## NiMn2Cr (#225), under biaxial strain of +2.4% in the (001) plane
r2SCAN results
lowest zone-center optical phonon frequency (negative if imaginary): 148.8 cm⁻¹